Calculated properties

compound	symmetry	functional	result
Mn4Rb3F12	Im-3m	r2SCAN+U	size of the Mn NMR quadrupolar coupling CQ 3.98 MHz; highest pure quadrupole resonance frequency of manganese 1.20 MHz; main component Vzz of the EFG tensor at F 9.37 ×10²¹ V/m²; F quadrupolar asymmetry parameter ηQ 0.09
PuCsBr6	R-3m	r2SCAN+U	heat of formation -1.5 eV/atom
Pu3SrRb2O12	P-1	DFT (r2SCAN)	volume per atom 17 A^3/atom
Sn4GaCa2	I4/mmm	DFT (r2SCAN)	C11 96.9 GPa; C12 20.0 GPa; C13 28.2 GPa; C33 56.0 GPa; C44 18.9 GPa; C66 23.0 GPa
GaFeCu2	P4/mmm	DFT (r2SCAN)	volume per atom 12 A^3/atom
Ba5Te4I	Immm	r2SCAN+rVV10	ε′(633 nm) 4.2; imaginary dielectric function ε2(633 nm) 0.13
Zr6HfSc2	C2/m	DFT (r2SCAN)	size of the Hf NMR quadrupolar coupling CQ 1277 MHz; highest pure quadrupole resonance frequency of hafnium 272 MHz
BaAu4Zn2	I4/mmm	DFT (r2SCAN)	resistivity × MFP, worst axis 21.2 ×10⁻¹⁶ Ω m²